First-principles data

Within HSE06-D3(BJ)//r2SCAN+rVV10, the etch step PF3(g) → F (on 2 Ga) + PF2 (on 1 Ga and 1 O), with the surface's Ga-O parted (PF3 breaking its P-F bond) on pristine β-Ga₂O₃(010) (in-plane cell area of 1.37 nm²) (remark: not checked against measurements; the adsorbed state is a chemically bound adduct; the path starts from an adduct; the surface is metastable, as it has a lower form) is found to have an adsorption energy before reaction (negative if bound) of -1.16 eV.
The etch step (*N)2SiF2 + HCl(g) → (*N)SiClF2 + *NH (HCl breaking the Si-N back bond; once the site has reacted with 1 HF) on β-Si₃N₄(101̄0) with 4.5 × 10¹⁴ NH₂/cm² and 4.5 × 10¹⁴ NH/cm² (in-plane cell area of 1.32 nm²) was studied in HSE06-D3(BJ)//r2SCAN+rVV10 (remark: not checked against measurements; a proton is already shared or passed in the adsorbed state), where its adsorption energy before reaction (negative if bound) equals -1.29 eV.
The reaction GaCl3(g) → GaCl2* + Cl* (dissociative adsorption; GaCl2 goes to the N rest atom and Cl to the Al adatom) at an adatom and the nearest rest atom (bare Al and bare N) on clean AlN(0001̄) 2x2, Al adatom model (surface supercell of 1.00 nm²) was studied in rev-vdW-DF2//r2SCAN+rVV10 (remark: not checked against measurements), where its adsorption energy before reaction (negative if bound) equals -4.87 eV.
The ligand transfer F* + AlCl(CH3)2 → CH3* + AlFCl(CH3), which hands CH3 to a top Zr atom (originally bonded to 5 F and 3 O; already with 1 CH3 in place of as many F) on m-ZrO₂(1̄11) fluorinated to 18.0 F per nm² (cell area 1.33 nm²) was studied in ωB97M-V//r2SCAN+rVV10 (remark: not checked against measurements; the starting surface has a lower form; the surface is metastable, as it has a lower form), where its adsorption energy before reaction (negative if bound) equals -1.54 eV and its reaction energy (from the separated reactants to the separated products) equals 0.77 eV.
The reaction H2S → SH* + H* (dissociative adsorption) on RuO₂(110) clean surface (surface supercell of 1.18 nm²) was studied in r2SCAN+rVV10 (remark: not checked against measurements; r2SCAN+rVV10's magnetism here may be an artefact), where its adsorption energy before reaction (negative if bound) equals -1.39 eV and its reaction energy (from the separated reactants to the product) equals -2.00 eV.
Within RPBE//r2SCAN+rVV10, the ligand transfer F* + B(OCH3)3 → OCH3* + BF(OCH3)2, which hands OCH3 to a top Hf atom (originally bonded to 5 F and 3 O) on fluorinated monoclinic HfO2(-111), with 18.3 F per nm² (1.31 nm² cell) (remark: not checked against measurements; the starting site has a lower form; the surface is metastable, as it has a lower form) is found to have an adsorption energy before reaction (negative if bound) of 0.84 eV and a reaction energy (from the separated reactants to the separated products, in the surface's lowest form found) of -0.02 eV.
Within HSE06-D3(BJ)//r2SCAN+rVV10, the ligand transfer F* + AlH(CH3)2 → H* + AlF(CH3)2, which hands H to a top Al atom (originally bonded to 3 O and 3 F) on fluorinated α-Al2O3(0001), with 15.3 F per nm² (1.37 nm² cell) (remark: not checked against measurements) is found to have an adsorption energy before reaction (negative if bound) of -0.46 eV, a reaction energy (from the separated reactants to the separated products) of 0.14 eV, a reaction energy (from the separated reactants to the adsorbed products, before desorption) of -0.31 eV and a desorption energy of the gaseous product of 0.46 eV.
The reaction In(CH3)3(g) → In(CH3)2* + CH3* (dissociative adsorption; In(CH3)2 goes to the As atom and CH3 to the Ga atom) at two bonded surface atoms (bare Ga and bare As) on clean GaAs(110) (1.35 nm² cell) was studied in HSE06-D3(BJ)//r2SCAN+rVV10 (remark: not checked against measurements), where its adsorption energy before reaction (negative if bound) equals -1.32 eV and its reaction energy (from the separated reactants to the product) equals -2.03 eV.
The ligand transfer F* + AlCl(CH3)2 → Cl* + AlF(CH3)2, which hands Cl to a top Y atom (originally bonded to 8 F) on (010) facet of YF₃ (cell area 1.66 nm²) was studied in rev-vdW-DF2//r2SCAN+rVV10 (remark: not checked against measurements), where its adsorption energy before reaction (negative if bound) equals -1.30 eV, its reaction energy (from the separated reactants to the separated products) equals -0.08 eV, its reaction energy (from the separated reactants to the adsorbed products, before desorption) equals -1.69 eV and its desorption energy of the gaseous product equals 1.62 eV.
Within HSE06-D3(BJ)//r2SCAN+rVV10, the reaction O-Ta(NtBu)(NMe2)2* + NH3 → O-Ta(NtBu)(NH2)(NMe2)* + HNMe2 (co-reactant's ligand exchange; following O-H* + Ta(NtBu)(NMe2)3 → O-Ta(NtBu)(NMe2)2* + HNMe2; the grafted Ta is bonded to one O of the surface) on α-cristobalite SiO₂(101) with a single-silanol density of 4.9 nm⁻² (simulation cell of area 1.63 nm²) (remark: not checked against measurements) is found to have an adsorption energy before reaction (negative if bound) of -0.59 eV, a reaction energy (from the separated reactants to the separated products) of 0.20 eV, a reaction energy (from the separated reactants to the separated products, at the best site found) of 0.15 eV, a reaction energy (from the separated reactants to the adsorbed products, before desorption) of -0.33 eV and a desorption energy of the gaseous product of 0.53 eV.
Within RPBE//r2SCAN+rVV10, the reaction O-H* + In(NMe2)3 → O-In(NMe2)2* + HNMe2 (first ligand exchange) on hydroxylated wurtzite ZnO(0001), OH_br density = 5.6 nm⁻² (br = bridging) (surface supercell of 1.08 nm²) (remark: not checked against measurements; a more strongly bound state lies off this path; the polar slab has an unscreened field) is found to have an adsorption energy before reaction (negative if bound) of -0.39 eV.
Within HSE06-D3(BJ)//r2SCAN+rVV10, the reaction N2H4(g) + CH3* → N2H3* + CH4(g) (exchange with a surface group; the molecule's H atom bonds to the surface group's C atom, and the rest of the molecule stays on the surface) at a surface Ga atom on H/GaN(0001), with the reaction site excluded from the H coverage (3/4 ML H, with an H-terminated Ga neighbour, 1.05 nm² supercell) (remark: not checked against measurements) is found to have an adsorption energy before reaction (negative if bound) of -2.28 eV, a reaction energy (from the separated reactants to the separated products) of -1.43 eV, a reaction energy (from the separated reactants to the adsorbed products, before desorption) of -1.80 eV and a desorption energy of the gaseous product of 0.37 eV.
Within r2SCAN+rVV10, the reaction PH2C(CH3)3(g) → PH2* + C(CH3)3* (dissociative adsorption; PH2 goes to the Ge rest atom and C(CH3)3 to the Ge adatom) at an adatom and the nearest rest atom (bare Ge and bare Ge) on clean (111) surface of germanium in its 2×2 adatom reconstruction (surface supercell of 1.66 nm²) (remark: not checked against measurements) is found to have an adsorption energy before reaction (negative if bound) of -0.82 eV.
Within rev-vdW-DF2//r2SCAN+rVV10, the etch step (*Si)3Si(CH3) + HCl(g) → (*Si)3SiCl + CH4(g) (HCl replacing CH3) on Si(111) surface with each topmost Si atom capped by a single CH₃ (in-plane cell area of 1.15 nm²) (remark: not checked against measurements) is found to have an adsorption energy before reaction (negative if bound) of -0.14 eV, a reaction energy (from the separated reactants to the separated products) of -1.28 eV, a reaction energy (from the separated reactants to the adsorbed products, before desorption) of -1.38 eV and a desorption energy of the gaseous product of 0.10 eV.
Within rev-vdW-DF2//r2SCAN+rVV10, the reaction O-InMe(dmp)* + H2O → O-In(OH)(dmp)* + CH4 (co-reactant's ligand exchange; following O-H* + InMe2(dmp) → O-InMe(dmp)* + CH4; the grafted In is bonded to one O and one OH of the surface; dmp = 3-dimethylaminopropyl) on hydroxylated bixbyite In2O3(111), with 3.4 bridging OH per nm² (1.78 nm² cell) (remark: not checked against measurements) is found to have an adsorption energy before reaction (negative if bound) of -1.00 eV, a reaction energy (from the separated reactants to the separated products) of -0.79 eV, a reaction energy (from the separated reactants to the separated products, at the best site found) of -0.94 eV, a reaction energy (from the separated reactants to the adsorbed products, before desorption) of -0.97 eV and a desorption energy of the gaseous product of 0.19 eV.
Within rev-vdW-DF2//r2SCAN+rVV10, the reaction AsH2C(CH3)3(g) + CH3* → AsHC(CH3)3* + CH4(g) (exchange with a surface group; the molecule's H atom bonds to the surface group's C atom, and the rest of the molecule stays on the surface) at a surface In atom on otherwise bare InAs(110) (co-adsorbed H on an adjacent As, slab supercell with 1.57 nm² surface area per side) (remark: not checked against measurements) is found to have an adsorption energy before reaction (negative if bound) of -0.81 eV, a reaction energy (from the separated reactants to the separated products) of -1.10 eV, a reaction energy (from the separated reactants to the adsorbed products, before desorption) of -1.27 eV and a desorption energy of the gaseous product of 0.16 eV.
The reaction SiH3CH3(g) + H* → SiH2CH3* + H2(g) (exchange with a surface group; the two bonds swap partners) at a surface Sn atom next to Ge on Ge(001)-(2×1)-H surface (surface supercell of 2.56 nm²) was studied in ωB97M-V//r2SCAN+rVV10 (remark: not checked against measurements), where its adsorption energy before reaction (negative if bound) equals -0.32 eV, its reaction energy (from the separated reactants to the separated products) equals -0.35 eV, its reaction energy (from the separated reactants to the adsorbed products, before desorption) equals -0.37 eV and its desorption energy of the gaseous product equals 0.02 eV.
Within r2SCAN+rVV10, the reaction O-Sn(tBu)(NMe2)2* + H2O → O-Sn(tBu)(NMe2)(OH)* + HNMe2 (co-reactant's ligand exchange; following O-H* + Sn(tBu)(NMe2)3 → O-Sn(tBu)(NMe2)2* + HNMe2; the grafted Sn is bonded to one O of the surface) on hydroxylated rutile SnO₂(110) with 4.7 on-top OH and 4.7 bridging OH per square nanometre (surface supercell of 1.29 nm²) (remark: not checked against measurements; sensitive to the slab's thickness) is found to have an adsorption energy before reaction (negative if bound) of -0.72 eV and a reaction energy (from the separated reactants to the separated products, at the best site found) of -0.40 eV.
The ligand transfer F* + Al(C2H5)3 → C2H5* + AlF(C2H5)2, which hands C2H5 to a top Al atom (originally bonded to 5 F) on α-AlF3(01-12) at its fivefold site (1.92 nm² cell) was studied in ωB97M-V//r2SCAN+rVV10 (remark: not checked against measurements), where its adsorption energy before reaction (negative if bound) equals -2.23 eV, its reaction energy (from the separated reactants to the adsorbed products, before desorption) equals -1.43 eV and its reaction energy (from the separated reactants to the separated products, in the surface's lowest form found) equals 0.36 eV.
Within rev-vdW-DF2//r2SCAN+rVV10, the reaction Zn(C2H5)2(g) + H* → ZnC2H5* + C2H6(g) (exchange with a surface group; the molecule's C atom bonds to the surface group's H atom, and the rest of the molecule stays on the surface) at a surface P atom on H-covered In0.5Ga0.5P(001)-2×2 (one H on each dimer, 1.28 nm² cell) (remark: not checked against measurements; one random arrangement of the alloy) is found to have an adsorption energy before reaction (negative if bound) of -0.63 eV, a reaction energy (from the separated reactants to the separated products) of -1.10 eV, a reaction energy (from the separated reactants to the adsorbed products, before desorption) of -1.31 eV and a desorption energy of the gaseous product of 0.21 eV.
Within HSE06-D3(BJ)//r2SCAN+rVV10, the ligand transfer F* + TaCl5 → Cl* + TaFCl4, which hands Cl to a top La atom (originally bonded to 9 F) on (0001) facet of LaF₃ (cell area 1.33 nm²) (remark: not checked against measurements; other bonds change too) is found to have an adsorption energy before reaction (negative if bound) of -2.04 eV, a reaction energy (from the separated reactants to the separated products) of -0.49 eV, a reaction energy (from the separated reactants to the adsorbed products, before desorption) of -2.59 eV and a desorption energy of the gaseous product of 2.10 eV.
Within RPBE//r2SCAN+rVV10, the reaction C2H4(g) → C2H4* (addition to dangling bonds; one C atom bonds to the bare site) at a bare Si atom on 3C-SiC(001) (2×1), H-covered apart from the site (co-adsorbed H on an adjacent Si, slab supercell with 1.52 nm² surface area per side) (remark: not checked against measurements) is found to have an adsorption energy before reaction (negative if bound) of 0.13 eV and a reaction energy (from the separated reactants to the product) of -0.09 eV.
Within rev-vdW-DF2//r2SCAN+rVV10, the reaction TiCl4 → TiCl3* + Cl* (dissociative adsorption) on Al(111) clean surface (surface supercell of 1.10 nm²) (remark: not checked against measurements; a structure isn't fully relaxed) is found to have an adsorption energy before reaction (negative if bound) of -1.17 eV.
The ligand transfer F* + SiCl4 → Cl* + SiFCl3, which hands Cl to the added Zr atom (originally bonded to 6 F; already with 2 Cl in place of as many F) on β-ZrF₄(100) carrying one extra ZrF₄ formula unit (cell area 1.54 nm²) was studied in ωB97M-V//r2SCAN+rVV10 (remark: not checked against measurements), where its adsorption energy before reaction (negative if bound) equals -0.64 eV, its reaction energy (from the separated reactants to the adsorbed products, before desorption) equals -0.14 eV and its reaction energy (from the separated reactants to the separated products, in the surface's lowest form found) equals -0.23 eV.
The ligand transfer F* + BCl3 → Cl* + BFCl2, which hands Cl to a top Sc atom (originally bonded to 6 F) on ScF₃ (100) facet at its site of sixfold coordination (cell area 1.62 nm²) was studied in r2SCAN+rVV10 (remark: not checked against measurements), where its adsorption energy before reaction (negative if bound) equals -1.26 eV, its reaction energy (from the separated reactants to the separated products) equals -0.56 eV, its reaction energy (from the separated reactants to the adsorbed products, before desorption) equals -1.94 eV and its desorption energy of the gaseous product equals 1.37 eV.